{"compound": "Ca3Cu2Mn2Sb4", "space_group": "P-3m1", "system": "neutral Sb interstitial, 33-atom cell, from the pure elements", "method": "HSE06 hybrid DFT", "remark": "doubtful: it includes the strain energy of another functional's geometry", "formation energy [eV]": 4.47}
{"compound": "tetragonal Ti-Nb compound TiNb2", "space_group": "I4/mmm", "system": "neutral Ti monovacancy (V_Ti), Nb-rich case, periodic cell with 27 atoms", "method": "HSE06 hybrid DFT", "remark": "doubtful: it includes the strain energy of another functional's geometry", "formation energy [eV]": 2.26}
{"compound": "monoclinic Ga3Al2P2As3", "space_group": "Cm", "system": "neutral antisite Al on the As sublattice (Al_As) (next to 3 Al and 1 Ga), 30-atom supercell, elemental reference states", "method": "MS-PBEl", "remark": "doubtful: it includes the strain energy of another functional's geometry", "formation energy [eV]": 3.76}
{"compound": "RbVN2", "space_group": "Fd-3m", "system": "neutral N vacancy, 32-atom cell, from the pure elements", "method": "BEEF-vdW", "formation energy [eV]": 2.46}
{"compound": "TiFe4Zn", "space_group": "F-43m", "system": "neutral Fe vacancy, 24-atom cell, from the pure elements", "method": "DFT (PBEsol)", "remark": "doubtful", "formation energy [eV]": 2.03}
{"compound": "tetragonal SnSi4CGe4", "space_group": "I-4m2", "system": "neutral Sn self-interstitial (Sn_i), 50-atom supercell, elemental reference states", "method": "HSE06 hybrid DFT", "remark": "doubtful: it includes the strain energy of another functional's geometry", "formation energy [eV]": 4.40}
{"compound": "Ti6ZnTe2", "space_group": "P-62m", "system": "neutral Zn-on-Ti antisite (11-fold site), 27-atom cell, from the pure elements", "method": "PET-MAD-S 1.6 (machine-learned potential)", "formation energy [eV]": 1.34}
{"compound": "MgIrRhAl", "space_group": "F-43m", "system": "neutral Mg vacancy, 32-atom cell, from the pure elements", "method": "r²SCAN+D3(BJ)", "remark": "doubtful", "formation energy [eV]": 3.22}
{"compound": "rhombohedral cesium lanthanum telluride CsLaTe2", "space_group": "R-3m", "system": "neutral La monovacancy (V_La), 28-atom supercell, elemental reference states", "method": "r²SCAN+D3(BJ)-ATM", "formation energy [eV]": 8.30}
{"compound": "monoclinic cadmium tin selenide Cd4SnSe5", "space_group": "C2/m", "system": "neutral Se monovacancy (V_Se) (site 3 of 3), 30-atom supercell, elemental reference states", "method": "DFT-LDA", "remark": "doubtful: it includes the strain energy of another functional's geometry", "formation energy [eV]": 2.17}
{"compound": "tetragonal La-Rh-Au-Zn compound La2RhAu3Zn4", "space_group": "P-4m2", "system": "neutral antisite La on the Au sublattice (La_Au) (4-fold site), 30-atom supercell, elemental reference states", "method": "r²SCAN+SOC", "remark": "doubtful: it includes the strain energy of another functional's geometry", "formation energy [eV]": 1.39}
{"compound": "monoclinic lead cadmium tin selenide Pb4Cd3SnSe8", "space_group": "Pm", "system": "neutral Cd monovacancy (V_Cd) (site 1 of 3), 32-atom supercell, elemental reference states", "method": "r²SCAN+rVV10", "remark": "doubtful: it includes the strain energy of another functional's geometry", "formation energy [eV]": 1.51}